Simulation summary

AlN(10-10), with one F on each top Al and one H on each top N, after adsorbing 2.2 HF per nm², 0.93 nm² cell by r2SCAN+rVV10 (remark: a rebuilt layer, which a real surface needn't reach; from a provisional projection) -> ICOHP(F-Al), mean for added F bonded to 2 Al -5.19 eV, avg. F-Al bond order from ICOBI, added F on 2 Al 0.39